Computed values

* P, substitutional Sb atom in a sheet, 1 in every 32 substituted: GGA-PBEsol (remark: doubtful) ionisation energy 6.07 eV